Simulation summary

r2SCAN predicts that LiO6RuSr3 in R-3c has a volume of 13.5 Å³/atom.
vdW-DF3-opt2 gives BaOsSi in P4/nmm a volume of 25.2 Å³/atom.
r2SCANh predicts that Ag2HgS3SeSi in Pc has a volume of 23.1 Å³/atom.
r2SCAN+D4 gives wolframite-type ScTaO4 in P2/c a volume of 11.6 Å³/atom.